gaseous WCl2, name: tungsten dichloride by ωB97X-D3(BJ) (remark: a ground state's spin is unsure) -> W-Cl distance (center to ligand) 2.270 Å, Cl-W-Cl angle 140 degrees
vapor-phase conversion of WCl₅ and SiH₂Cl₂ into WHCl₄ and SiHCl₃ by exchange of ligands by ωB97X-D3(BJ) -> W-Cl distance (reacting bond in the first reactant) 2.30 Å, W-Cl Mayer bond order (reacting bond in the first reactant) 1.10, Hirshfeld charge on the W in the first reactant 0.51 e, Si-H distance (reacting bond in the second reactant) 1.47 Å, Si-H Mayer bond order (reacting bond in the second reactant) 0.94, Hirshfeld charge on the Si in the second reactant 0.35 e
pre-reaction complex of the gas-phase ligand exchange WOCl₄ + BH₃ → WH(O)Cl₃ + BH₂Cl, spin multiplicity 1 by ωB97X-D3(BJ) -> W-Cl distance (bond that the reaction breaks) 2.27 Å, W-Cl Mayer bond order (bond that the reaction breaks) 1.19, B-H distance (bond that the reaction breaks) 1.34 Å, B-H Mayer bond order (bond that the reaction breaks) 0.48, W-H distance (bond that the reaction forms) 1.90 Å, W-H Mayer bond order (bond that the reaction forms) 0.45
entrance-channel complex of the gas-phase WCl₅ + SiH(NH₂)₃ → WHCl₄ + SiCl(NH₂)₃ reaction, doublet; second reactant: a molecular model of a hydride on nitride; surface modeled: silicon nitride by ωB97X-D3(BJ) -> W-Cl distance (bond that the reaction breaks) 2.33 Å, W-Cl Mayer bond order (bond that the reaction breaks) 1.03, Si-H distance (bond that the reaction breaks) 1.47 Å, Si-H Mayer bond order (bond that the reaction breaks) 0.98, W-H distance (bond that the reaction forms) 3.68 Å, W-H Mayer bond order (bond that the reaction forms) 0.00
vapor-phase conversion of WO₂Cl₂ and AlH₃ into WH(O)₂Cl and AlH₂Cl by exchange of ligands by ωB97X-D3(BJ) -> W-Cl distance (reacting bond in the first reactant) 2.25 Å, W-Cl Mayer bond order (reacting bond in the first reactant) 1.09, Hirshfeld charge on the W in the first reactant 0.78 e, Al-H distance (reacting bond in the second reactant) 1.59 Å, Al-H Mayer bond order (reacting bond in the second reactant) 0.95, Hirshfeld charge on the Al in the second reactant 0.49 e
insertion WO₂Cl₂(g) + SiF₂(g) → WO₂(SiClF₂)Cl(g) by ωB97X-D3(BJ) -> W-Cl distance (reacting bond in the first reactant) 2.25 Å, W-Cl Mayer bond order (reacting bond in the first reactant) 1.09, Hirshfeld charge on the W in the first reactant 0.78 e
the product complex of the gas-phase ligand exchange WCl5 + SiH(CH3)3 → WHCl4 + SiCl(CH3)3, doublet by ωB97X-D3(BJ) -> W-Cl distance (bond that the reaction breaks) 2.67 Å, W-Cl Mayer bond order (bond that the reaction breaks) 0.35, Si-H distance (bond that the reaction breaks) 2.78 Å, Si-H Mayer bond order (bond that the reaction breaks) 0.00, W-H distance (bond that the reaction forms) 1.68 Å, W-H Mayer bond order (bond that the reaction forms) 0.91
the product complex of the gas-phase ligand exchange WCl6 + AlI3 → WCl5I + AlClI2, singlet by ωB97X-D3(BJ) -> W-Cl distance (bond that the reaction breaks) 4.40 Å, W-Cl Mayer bond order (bond that the reaction breaks) 0.00, Al-I distance (bond that the reaction breaks) 4.51 Å, Al-I Mayer bond order (bond that the reaction breaks) 0.00, W-I distance (bond that the reaction forms) 2.57 Å, W-I Mayer bond order (bond that the reaction forms) 1.41
gas-phase association complex of WCl₅ and Si(OH)(CH₃)(OSiH₃)₂ preceding formation of W(OSi(CH₃)(OSiH₃)₂)Cl₄ with loss of HCl, doublet; second reactant: a molecular model of a silanol beside a methyl; surface modeled: a low-k organosilicate by ωB97X-D3(BJ) -> W-Cl distance (bond that the reaction breaks) 2.32 Å, W-Cl Mayer bond order (bond that the reaction breaks) 1.04, H-O distance (bond that the reaction breaks) 0.97 Å, H-O Mayer bond order (bond that the reaction breaks) 0.88, W-O distance (bond that the reaction forms) 2.18 Å, W-O Mayer bond order (bond that the reaction forms) 0.39
transition structure for formation of WHCl₅ and SiHCl₃ via gas-phase ligand exchange of WCl₆ with SiH₂Cl₂, on the singlet potential energy surface by ωB97X-D3(BJ) -> W-Cl distance (breaking bond) 2.45 Å, W-Cl Mayer bond order (breaking bond) 0.79, Si-H distance (breaking bond) 1.55 Å, Si-H Mayer bond order (breaking bond) 0.54, W-H distance (forming bond) 1.85 Å, W-H Mayer bond order (forming bond) 0.35
gas-phase conversion of WOCl₄ to WO(NH₂NH)Cl₃ via protonolysis by N₂H₄ with release of HCl by ωB97X-D3(BJ) -> W-Cl distance (reacting bond in the first reactant) 2.28 Å, W-Cl Mayer bond order (reacting bond in the first reactant) 1.10, Hirshfeld charge on the W in the first reactant 0.69 e, H-N distance (reacting bond in the second reactant) 1.02 Å, H-N Mayer bond order (reacting bond in the second reactant) 0.99
the transition state of the gas-phase protolysis WO2Cl2 + HCOOH → WO2(HCOO)Cl + HCl, singlet path by ωB97X-D3(BJ) -> W-Cl distance (breaking bond) 2.98 Å, W-Cl Mayer bond order (breaking bond) 0.24, H-O distance (breaking bond) 1.98 Å, H-O Mayer bond order (breaking bond) 0.04, W-O distance (forming bond) 1.95 Å, W-O Mayer bond order (forming bond) 0.82